First-principles data

## adsorbed NHNH on Ir(111)
RPBE//rev-vdW-DF2 results
remark: the same calculation in rev-vdW-DF2 missed its lab check
adsorption energy ΔE_ads (exothermic negative): -1.29 eV
formation energy with NH₃(g) and H₂(g) as reference states: 1.96 eV

## methylated amorphous SiO2 (a model of SiOCH), with 2.8 Si-CH3 and 1.4 OH per nm², reaction butanal → C4H8O(CH3)* (in which the surface's Si-C bond parts, with what it took from the surface in brackets), 1.45 nm² cell, gas at 10 Pa
transition-state theory on ωB97M-V//r2SCAN+rVV10 results
remark: r2SCAN+rVV10 missed its lab check on sticking probabilities; one patch of a glass that a learned potential made; the slab may have a lower form; with estimated vibrations
lg(k/s⁻¹) for the reaction starting from the adsorbed state, 250 °C: -15.2

## bare a-InGaZnO₄ surface, C atom (in CH3; bonded to 3 H, and to O of the surface) of reacted AlMe2Cl (split into CH3AlCl (on O) and CH3 (on O)), θ = 0.86 nm⁻²
HSE06 ΔSCF on r2SCAN+rVV10 geometries results
remark: not checked against measurements; one small patch, and a learned potential made the glass; other products may be lower
C 1s BE shift from the vapor-phase Me2AlCl value for C with bonds to 3 H and Al: 2.73 eV

## a single Cu adatom on one layer of pseudomorphic Pt on Ru(0001)
transition-state theory on r2SCAN+rVV10 results
remark: not checked against measurements; the added element's arrangement is assumed; only a scale, as the barrier is under 3 kT
per-path rate constant for hopping in the lowest-barrier direction at 400 °C: 1.9e+11 s⁻¹

## Se vacancy with added H near the interface of amorphous HfO2 on monolayer WSe2, distance to interface 1 = 1.6 Å, in 1L-WSe₂
HSE06+D3(BJ) results
remark: one site in one model; not checked against measurements
passivation reaction energy (negative if exothermic) exchanging atoms with H2 molecules (Fermi level at mid-gap of monolayer WSe2): -0.43 eV

## otherwise H-covered Si(110), band of the Si-Si stretch of SiH3 bonded to Si (mixed with the motion of the slab's own bonds; Si-Si stretch of SiH2 bonded to two Si; one mode per cell) at the reacting site after the step Si2H6(g) → Si2H5* + H* (at two bonded surface atoms (bare Si and bare Si)), 1.3 nm² cell
rev-vdW-DF2 results
remark: the product may have lower forms; less sure, as it couples to atoms that were held
harmonic frequency ω: 370 cm⁻¹

## pristine MgO(100), etch step SF4(g) → F (on 1 Mg) + SF3 (on 2 Mg and 1 O) (SF4 breaking its S-F bond), 1.41 nm² surface cell
RPBE//r2SCAN+rVV10 results
remark: not checked against measurements; the path starts from an adduct
ΔE_ads prior to reaction (< 0 when bound): -0.37 eV

## Cr atom adsorbed on free-standing defective graphene with a tetravacancy, one C and its first-neighbour shell being absent
RPBE on r2SCAN+rVV10 geometries results
remark: the same calculation in r2SCAN+rVV10 missed its lab check
maximum binding energy over all sites, relative to the free atom (positive = bound): 2.15 eV
ΔE_min (ref. adatom on pristine sheet): -2.19 eV

## the reaction Ta(NH3)Br3* → Ta(NH3)Br2* + Br* on N-terminated ε-TaN(10-11)
harmonic transition-state theory on RPBE//rev-vdW-DF2 results
log10 of the forward rate coefficient in s⁻¹ at 200 °C: 12.1
log10 of the forward rate coefficient in s⁻¹ at 300 °C: 12.3
log10 of the forward rate coefficient in s⁻¹ at 400 °C: 12.4
log10 of the reverse rate constant in s⁻¹ at 300 °C, per site at unit coverages: 6.3

## zinc-blende SiGe in F-43m, vacancy of Si next to interstitial H, an ordered alloy, charge -2, spin 1/2, about Cs symmetry, nucleus: H with 1 Ge at 1.54 Å, part of the defect, 2.69 Å from the atom with the most spin
DD-PBE0 on HSE06 geometries results
isotropic hyperfine constant a of the ¹H nucleus: -1.05 MHz
¹H dipolar hyperfine coupling T (A∥ = a_iso + 2T): -1.56 MHz
net spin within the atom's Voronoi cell: 0.028 electrons

## dissociative electron capture by gaseous NbO(OH) to give Nb(OH) + O⁻
PBE0-D3(BJ)//ωB97X-D3(BJ) results
remark: not checked against measurements
thermochemical onset at 0 K: 5.87 eV

## hexagonal wurtzite GaN, (0001) film, 0% biaxial strain, lowest-barrier unconstrained switching path found, 48 f.u.
r2SCAN+rVV10 results
cell volume per cation at the saddle point: 23.01 Å^3
lattice parameter ratio c/a of the transition-state structure: 1.658
calculated bandgap (at the transition state): 2.26 eV

## single Co adatom on a pseudomorphic Co overlayer one atomic layer thick on Cu(100)
transition-state theory on RPBE with PBEsol's prefactor results
remark: not checked against measurements; the added element's arrangement is assumed; the prefactor is assumed, and may be tenfold off
atomic exchange rate per path, adatom with surface atom, at 25 °C: 17000 s⁻¹
atomic exchange rate per path, adatom with surface atom, at 100 °C: 790000 s⁻¹
atomic exchange rate per path, adatom with surface atom, at 250 °C: 6.2e+07 s⁻¹
atomic exchange rate per path, adatom with surface atom, at 400 °C: 7e+08 s⁻¹

## baddeleyite (zirconia), Nᵢ center, charge +3, C1 symmetry, local vibrational mode: the 2nd highest of 3, mainly a stretch of O-N
r²SCAN results
fraction of the mode's kinetic energy localized on the defect's N atom: 0.63
fraction of the mode's kinetic energy on one O atom 1.28 Å from the defect N atom: 0.31
fraction of the mode's kinetic energy on one O atom 1.26 Å from the defect N atom: 0.04

## extra Al atom in borophosphosilicate glass with 3 B and 2 P per 14 Si, charge state q = +1, lowest-energy site per supercell, averaged over supercells
r²SCAN results
remark: the glass is a bond-switching model
electrons lost by Al according to Bader charge analysis: 2.60 e
total magnetization: 0 μB

## extra copper atom in organosilicate glass (SiCOH) with one methyl group per three Si, in charge state +1, mean value across supercells
PBEsol on r2SCAN geometries results
remark: not checked against measurements; the glass is a bond-switching model
activation barrier for moving 10 Å from the ground-state site: 0.63 eV

## aqueous Ge–O cleavage reaction between F⁻ and Ge(OH)₃-OSi(OH)₃ (a molecular model of the oxide of SiGe), extra explicit waters: 3, etchant: 1 M, mechanism: associative
ωB97M-V/SMD//B3LYP-D4 results
remark: this method missed its lab check
complexation free energy at 25 °C (reactant complex minus separated reactants): -6.4 kJ/mol
activation free energy from the separated reactants to the first transition state (Ge–F bond formation) at 25 °C: 2.0 kJ/mol
ΔG(separated reactants → intermediate adduct) at 25 °C: -12.9 kJ/mol
Gibbs free energy of TS2 (Ge–O bond cleavage) relative to the separated reactants at 25 °C: 51.4 kJ/mol
Gibbs energy ΔG of the post-reactive complex relative to the reactants at infinite separation (25 °C): -4.8 kJ/mol

## gallium phosphide in F-43m, #216, anti-phase boundary on the (110) plane, laterally shifted from the ideal geometry, n = 10×10²⁰ cm⁻³
HSE06 on r2SCAN geometries results
remark: not checked against measurements; the cell has little or no gap
planar fault energy: 554 mJ/m²

## Mg-doped m-ZrO₂ (P21/c), 3.12 cat% Mg, with 1.56% compensating O vacancies, on a (111) polar-phase template at +1% epitaxial strain, in its own energetically favored orientation, one Zr₃₁MgO₆₃ quasirandom configuration
r2SCAN+rVV10 results
remark: not checked against measurements; the monoclinic phase is strongly distorted
total energy relative to the ferroelectric orthorhombic (Pca2_1) film: 23.5 meV per formula unit

## gaseous Fe(CO)4⁻, anion of: tetracarbonyliron
ωB97M-V//ωB97X-D3(BJ) results
multiplicity of the most stable spin state: 2

## otherwise clean InP(001)-2×4 with mixed dimers, reaction C2H5* → H* + C2H4(g) (β-hydride elimination; the group's β H atom goes to a surface P atom that is bonded to its site) at the two atoms of one dimer (In-C2H5 and bare P), 2.77 nm² cell
RPBE//r2SCAN+rVV10 results
remark: not checked against measurements
Ea: 1.24 eV
activation energy of the reverse reaction starting from the adsorbed products: 0.46 eV

## EuGe2-type CaSi2 in P-3m1, r2SCAN structure
HSE06 + Boltzmann transport with a constant mean free path results
remark: the same calculation in r2SCAN missed its lab check; the mean Hall coefficient's sign depends on the scattering that is assumed
ordinary RH at 295 K (H ∥ a, low-field limit, negative if electron-like): -5.67 ×10⁻¹⁰ m³/C
initial slope dρ_H/dB of the ordinary Hall resistivity at 295 K for B ∥ c (negative if electron-like): -16.3 ×10⁻¹⁰ m³/C
ordinary RH at 295 K (low-field limit, directional average, negative if electron-like): -9.21 ×10⁻¹⁰ m³/C

## gaseous MnCp(CO)2(thf), thf: tetrahydrofuran
PBE0-D3(BJ) results
dipole moment μ: 4.96 D
highest occupied molecular orbital (HOMO) energy: -5.55 eV
calculated ΔE_HOMO-LUMO: 5.06 eV
E_ZPVE: 583.9 kJ/mol
S°(298 K): 512 J/(mol K)
harmonic wavenumber of the strongest infrared band: 1994 cm⁻¹

## amorphous Al2O3 with 7.2 OH per nm², reaction [C5H7O2]* + MoOCl4 → Cl* + [C5H7O2]MoOCl3* at a full inhibitor layer of acetylacetone (enol) (bound by Hacac + OH* → C5H7O2* + H2O; 3.6 per nm²), 1.11 nm² cell
optB88-vdW//r2SCAN+rVV10 results
remark: not checked against measurements; a higher saddle may lie on the way; an unconfirmed saddle; one patch of a glass that a learned potential made; the adsorbed precursor is ionized, so this holds only at about one per cell; the slab has a lower form
activation barrier from the adsorbed state: 3.15 eV

## Rh(CH₂CHCH₂)₂(CH₂CHCH) on Si-terminated RhSi(011) (MnP prototype, axes b < a < c)
rev-vdW-DF2 results
remark: this method missed its lab check
formation energy relative to Rh(s), CH₄(g) and H₂(g): 8.02 eV

## ZnO (P63mc) with In on 6.25% of the Zn sites (2.6×10²¹ cm⁻³), periodic array of neutral dopants, at the undoped r2SCAN lattice, no spin-orbit coupling
r²SCAN results
remark: the same calculation in HSE06 missed its lab check
c-axis optical effective mass of the undoped host at the same electron density in the rigid-band approximation: 0.570 m0
optical mass tensor component normal to c for undoped host bands rigidly filled to the same electron density: 0.592 m0

## gas-phase reaction SiH2Br2 + NH3 → SiH2Br(NH2) + HBr
ωB97M-V//PBE0-D3(BJ) results
enthalpy of reaction at 298 K: 22.1 kJ/mol
reaction Gibbs free energy at 298 K and 1 bar: 21 kJ/mol
reaction Gibbs free energy at 500 K and 1 bar: 20 kJ/mol
reaction Gibbs free energy at 700 K and 1 bar: 19 kJ/mol

## an adlayer of NO on Mo(321), 1.11 nm² cell
optB88-vdW//rev-vdW-DF2 results
remark: the surface itself rearranges; lies above a mixture of thinner and denser layers in rev-vdW-DF2
ΔE_ads per adsorbate (mean, 14.4 nm^-2, negative = exothermic): -2.83 eV

## the gas-phase dissociative ionization e⁻ + AcOnBu → CH3CH2CH2CHOC(O)CH3⁺ + H + 2 e⁻, parent molecule: butyl acetate
r2SCAN-D4//ωB97X-D3(BJ) results
thermochemical onset at 0 K: 10.47 eV

## baddeleyite-type hafnium oxide, Wᵢ center, charge +3, spin 1/2, about C1 symmetry, nucleus: O with 1 W at 2.08 Å and 3 Hf at 2.10 to 2.29 Å, 2.08 Å from the atom with the most spin
DD-PBE0 on HSE06 geometries results
a_iso(¹⁷O): -3.57 MHz
electron–nuclear dipolar coupling constant T for ¹⁷O (A∥ = A_iso + 2T): -4.65 MHz
¹⁷O nuclear quadrupole coupling e²Qq/h: -3.38 MHz
net spin within the atom's Voronoi cell: 0.033 electrons

## gas-phase dissociation Ta(NtBu)(OH)3 → Ta(OH)3 + NtBu
PBE0-D3(BJ)//ωB97X-D3(BJ) results
remark: not checked against measurements
energy required to break the bond at T = 0 K: 5.88 eV

## tantalum in Im-3m, #229, [211] tensile deformation with full transverse and shear relaxation
GGA-PBEsol results
σ_true (tension, ε = 1%): 1.91 GPa
σ_true (tension, ε = 2.5%): 4.57 GPa
σ_true (tension, ε = 5%): 8.63 GPa
σ_true (tension, ε = 7.5%): 11.6 GPa
σ_true (tension, ε = 10%): 12.7 GPa
σ_true (tension, ε = 12.5%): 14.1 GPa